First-principles data

ordered Mg0.5Hg0.5Se [Pmn21] by perturbation theory (r2SCAN) => optical dielectric constant (AMSET input) 6.7
ordered Mg0.2Zn0.8Se [I-4], temperature: 600, bands: hse06, carriers: electrons, doping: 19 by perturbation theory (r2SCAN) => optical dielectric constant (AMSET input) 5.9
LiBC [P63/mmc] by perturbation theory (r2SCAN) => optical dielectric constant (AMSET input) 10.2
LiSiS2 [P2/m] by perturbation theory (r2SCAN) => optical dielectric constant (AMSET input) 4.9
calcium cadmium oxide (CaCd2O3) [Immm] by perturbation theory (r2SCAN) => optical dielectric constant (AMSET input) 4.8
Cu2ZnSiTeSe3 [P1], temperature: 600, bands: hse06, carriers: electrons, doping: 19 by perturbation theory (r2SCAN) => optical dielectric constant (AMSET input) 9.0
OsSbTe [P21/c] by perturbation theory (r2SCAN) => optical dielectric constant (AMSET input) 17.3
barium tin telluride (Ba2SnTe3) [C2/m], temperature: 600, bands: hse06, carriers: electrons, doping: 19 by perturbation theory (r2SCAN) => optical dielectric constant (AMSET input) 8.0
ordered Mg0.75Zn0.25S [P-43m] by perturbation theory (r2SCAN) => optical dielectric constant (AMSET input) 4.1
Bi2CuSe3Cl [C2/m], temperature: 900, bands: hse06, carriers: electrons, doping: 19 by perturbation theory (r2SCAN) => optical dielectric constant (AMSET input) 12.2
K2Sb4S7 [C2/c] by perturbation theory (r2SCAN) => optical dielectric constant (AMSET input) 6.6
MgCdTeS [P3m1] by perturbation theory (r2SCAN) => optical dielectric constant (AMSET input) 5.5
CsAg(SeO4)2 [C2/m] by perturbation theory (r2SCAN) => optical dielectric constant (AMSET input) 3.9
BaSbSe2F [P-1] by perturbation theory (r2SCAN) => optical dielectric constant (AMSET input) 6.0
NbSe2Cl2 [P-1] by perturbation theory (r2SCAN) => optical dielectric constant (AMSET input) 5.7
NaZn2GaTe4 [I-42m] by perturbation theory (r2SCAN) => optical dielectric constant (AMSET input) 7.2